compound; system; functional; remark; segregation energy relative to the film centre, negative if favourable [eV per Zn]
slab model of the monoclinic Hf0.5Zr0.5O2 (-111) surface (P21/c, free-standing, 6 cation layers); Hf and Zr in alternate planes, bare, doped with 1 Zn for Hf and 1 O vacancy per 44 Å² cell, dopants in the outermost cation layer; r2SCAN+rVV10; this method missed its lab check; -1.922
unsupported (100) nanosheet of 7 cation layers taken from cubic rock-salt MgO (Fm-3m); 3×3 cell, bare, doped with 1 Zn for Mg per 79 Å² cell, dopants in the outermost cation layer; one-shot HSE06 on r2SCAN+rVV10 orbitals and geometries; the same calculation in r2SCAN+rVV10 missed its lab check; -0.211